* Sc2MnPt9 (space group P4/mmm), neutral Pt vacancy (site 4 of 4), 24-atom cell: LDA density of electronic states g(E) within roughly 0.4 eV on either side of the Fermi level 0.699 states/eV per atom, spin polarization near the Fermi level 12.65 %, total spin moment per cell 7.878 μB, maximum atom-resolved spin moment 3.745 μB
* FeMnNi4Pd2 (space group Pmm2), neutral nickel vacancy defect (Vac_Ni) (site 1 of 4), 32 atoms/cell: PBEsol density of electronic states g(E) within roughly 0.4 eV on either side of the Fermi level 0.913 states/eV per atom, spin polarization near the Fermi level -20.93 %, total spin moment per cell 37.71 μB, maximum atom-resolved spin moment 3.474 μB